Computed values

monoclinic As2Se3 (P21/c), W on As's site, on the 4e site with 3 Se neighbours at a mean 2.43 Å by DD-RSH-CAM (remark: a lower state may be missing) → zero-phonon line for electron capture in charge state +1 1.29 eV, relaxation energy E_rel (electron capture, initial charge +1) 0.77 eV, classical energy barrier to non-radiative electron capture by the defect in charge state +1 0.09 eV, Eem (radiative e⁻ capture, initial charge +1) 0.53 eV
MgAl2O4 spinel, point defect Co_i by HSE (remark: a lower state may be missing; this method missed its lab check on levels) → zero-phonon line (ZPL) for hole capture at q = +1 3.90 eV, relaxation energy E_rel (hole capture, initial charge +1) 1.22 eV, mean energy of the phonons coupled to hole capture by a centre of charge +1 86 meV, lower-bound Huang-Rhys factor for capture of a hole by the defect with charge +1 14.1, classical energy barrier for hole capture by multiphonon emission at charge +1 1.48 eV, emission maximum assuming radiative hole capture by a center of charge +1 2.68 eV